At the PBE level, orthorhombic ordered Hf0.5Zr0.5Si (space group #26) shows a cell parameter a of 3.796 Å, a unit-cell edge length b of 5.284 Å, a lattice parameter c of 6.958 Å, a ρ of 7.754 g/cm3 and an average nearest-neighbor distance of 2.600 Å.

According to PBE, a sheet of YCl3 has a cell parameter a of 6.949 Å, an average nearest-neighbor distance of 2.653 Å and a vertical height h between the lowest and highest atoms of 2.994 Å.

According to PBE+D3(BJ), hexagonal ordered In0.5Ga0.5Se0.5Te0.5 (space group #187) has a cell parameter a of 4.051 Å, a lattice parameter c of 16.52 Å, a ρ of 5.533 g/cm3 and an average nearest-neighbor distance of 2.649 Å.

According to PBE, monoclinic ordered Sr0.5Ca0.5Al2Si2 (space group #10) (biaxial ε_∥ = -2%, (001) plane) has a cell parameter a of 7.072 Å, a unit-cell edge length b of 4.110 Å, a lattice parameter c of 7.348 Å, a ρ of 2.705 g/cm3, an average nearest-neighbor distance of 2.601 Å and a shortest bond length from Al to its first coordination sphere of 2.478 Å.

At the PBE level, monoclinic IrPt2PdSi4 (space group #6) (uniaxially strained by +3% along [001]) shows a cell parameter a of 5.544 Å, a unit-cell edge length b of 3.523 Å, a lattice parameter c of 6.218 Å, a ρ of 10.95 g/cm3, an average nearest-neighbor distance of 2.432 Å and a shortest bond length from Ir to its first coordination sphere of 2.425 Å.

At the PBEsol level, monoclinic ScRh6C2S2 (space group #6) (biaxial ε_∥ = +3%, (100) plane) shows a cell parameter a of 6.377 Å, a unit-cell edge length b of 3.340 Å, a lattice parameter c of 7.305 Å, a ρ of 8.627 g/cm3, an average nearest-neighbor distance of 2.083 Å and a shortest bond length from Sc to its first coordination sphere of 2.421 Å.

At the r2SCAN level, HfNb2TiO8 (space group Pm) (at 2 GPa) shows a cell parameter a of 4.785 Å, a unit-cell edge length b of 3.031 Å, a lattice parameter c of 9.556 Å, a ρ of 6.471 g/cm3, an average nearest-neighbor distance of 1.989 Å and a shortest bond length from O to its first coordination sphere of 1.943 Å.

At the PBEsol level, orthorhombic KCeHf2O6 (space group #38) (at a pressure of 15 GPa) shows a cell parameter a of 8.045 Å, a unit-cell edge length b of 5.585 Å, a lattice parameter c of 5.585 Å, a ρ of 8.368 g/cm3, an average nearest-neighbor distance of 2.140 Å and a mean Ce-site bond distance (CN = 5) of 2.624 Å.

According to PBEsol, monoclinic Nb2TiVO8 (space group #8) (biaxial ε_∥ = -2.4%, (001) plane) has a cell parameter a of 11.94 Å, a unit-cell edge length b of 3.807 Å, a lattice parameter c of 6.678 Å, a ρ of 4.702 g/cm3, an average nearest-neighbor distance of 1.875 Å and a shortest bond length from V to its first coordination sphere of 1.848 Å.

According to PBEsol, GaAl5As6 (space group Pmm2) (+2% uniaxial strain along [010]) has a cell parameter a of 4.016 Å, a unit-cell edge length b of 12.30 Å, a lattice parameter c of 5.614 Å, a ρ of 3.918 g/cm3, an average nearest-neighbor distance of 2.460 Å and a shortest bond length from As to its first coordination sphere of 2.459 Å.

According to PBEsol, trigonal ordered ScIn0.5Ga0.5O3 (space group #164) (biaxial ε_∥ = -2%, (0001) plane) has a cell parameter a of 3.300 Å, a lattice parameter c of 12.56 Å, a ρ of 5.192 g/cm3, an average nearest-neighbor distance of 2.043 Å, a shortest bond length from Ga to its first coordination sphere of 2.118 Å and a longest center-to-vertex distance in the Ga coordination polyhedron of 2.118 Å.

At the PBEsol level, rhombohedral ordered AlAs0.2Sb0.8 (space group #160) (biaxial ε_∥ = -1%, (0001) plane) shows a cell parameter a of 4.252 Å, a lattice parameter c of 52.91 Å, a ρ of 4.190 g/cm3, an average nearest-neighbor distance of 2.592 Å, a shortest bond length from Al to its first coordination sphere of 2.469 Å and a longest center-to-vertex distance in the Al coordination polyhedron of 2.667 Å.